NiLaSrO₄ in Cmcm by r2SCAN+U (remark: may be too low, without LO-TO splitting) → highest phonon frequency 660 cm-1
Ti2WO6 in C2/m by r2SCAN+U → highest phonon frequency 735 cm-1, highest longitudinal phonon frequency at gamma 735 cm-1, mean phonon frequency 377 cm-1, Debye temperature of the mean phonon frequency 724 K, widest phonon gap 0 cm-1, zero point energy 70.2 meV/atom
CoCaTeO₆ in C2 by r2SCAN+U → highest phonon frequency 733 cm-1, highest longitudinal phonon frequency at gamma 728 cm-1, mean phonon frequency 407 cm-1, Debye temperature of the mean phonon frequency 780 K, widest phonon gap 87 cm-1, zero point energy 75.6 meV/atom
Na₂Ge₂S₅ in Cmcm by r2SCAN → highest phonon frequency 461 cm-1, highest longitudinal phonon frequency at gamma 460 cm-1, mean phonon frequency 201 cm-1, Debye temperature of the mean phonon frequency 385 K, widest phonon gap 121 cm-1, zero point energy 37.3 meV/atom